{"formula": "KBaHgSb", "sg": "#216", "case": "(110) facet, 5.8 Å film", "xc": "r2SCAN", "ionization potential (IP) [eV]": 3.02}
{"formula": "VNi₂Zn", "sg": "#123", "case": "Hg_{Zn}, 1 in 8", "xc": "r2SCAN", "cell parameter a [angstrom]": 2.578, "unit-cell edge length c [angstrom]": 7.119, "average distance from the impurity site to the 12 nearest atoms [angstrom]": 2.618, "relative variation of the volume per atom [%]": 2.162}
{"formula": "Mn2Pd6Ag", "sg": "C2/m", "case": "(100) surface, 8.2 Å film", "xc": "r2SCAN", "remark": "not the ground state", "mean NN distance [angstrom]": 2.658, "separation of the film's two opposite outermost atomic planes [angstrom]": 6.728, "smallest interatomic separation [angstrom]": 2.624}
{"formula": "MoPd₃", "sg": "#139", "case": "(100) facet, 3.8 Å film", "xc": "PBEsol", "mean density of states in a window of roughly ±0.2 eV centred on EF [states/eV per atom]": 1.239}